According to rSCAN, a 2D sheet of rhombohedral InGaSSe in R3m, rhombohedral (3-layer stack) (remark: doubtful) has an ionization energy of 5.94 eV.
At the PBE level, the (11-20) rhombohedral SnGeSTe surface in R3m, rhombohedral (4.2-Å-thick slab) shows a computed bandgap energy of 1.03 eV.
According to PBEsol, BaNi2Bi2O8 in R-3 has a density of electronic states g(E) within roughly 0.4 eV on either side of the Fermi level of 0.390 states/eV per atom, a spin polarisation near the Fermi level of 44.84 % and a largest local spin magnetic moment μ_spin of 0.677 Bohr magnetons.
At the PBEsol level, the (110) tetragonal SnGeTe2 surface in P4/mmm, tetragonal (12.2-Å-thick slab) shows a computed minimum direct band gap of 0.481 eV.
At the r2SCAN level, the (0001) hexagonal Mn3Sn surface in P63/mmc, hexagonal (6.4-Å-thick slab) shows a total magnetic moment per atom of 2.48 μ_B/atom.
According to MACE-MPA-0 (machine-learned potential), LaScAl2O6 in P-3m1 has an atomic volume of 12.0 Å3/atom.
At the SCAN level, In2TaVO8 in Amm2 (remark: doubtful: it includes the strain energy of another functional's geometry) shows an E_mix (ref. InVO4 and InTaO4, both Cmcm) of 7.897 meV atom⁻¹.
At the SevenNet-l3i5 (machine-learned potential) level, orthorhombic cadmium antimonide in Pbca, orthorhombic shows a ΔH_f of -0.05 eV/atom. Measurements on it find a formation enthalpy of -14.4 kJ/mol (298 K).
According to AM05, monoclinic Be2Ge2As3P in Pm, monoclinic (remark: doubtful: it includes the strain energy of another functional's geometry) has a ΔH_f of -0.09 eV/atom.
According to PBE, InAl4P3As2 in R3m has an elastic stiffness constant C13 of 36.30 GPa, an elastic stiffness constant C33 of 142.3 GPa, an elastic stiffness constant C44 of 35.25 GPa, a ν_H of 0.262, an empirically estimated Vickers hardness of 6.066 GPa and an aggregate compressional wave velocity V_P of 6.087 km/s.
According to r2SCAN, a 2D sheet of orthorhombic aluminum oxychloride in Pmmn, orthorhombic (layer count 1) has a conduction band minimum below the vacuum level of 1.26 eV.
At the LDA level, a neutral H interstitial defect (H_i) in trigonal InAlNSb in P3m1, trigonal (36-atom supercell, elemental reference states) (remark: doubtful: it includes the strain energy of another functional's geometry) shows a defect formation energy of -0.86 eV.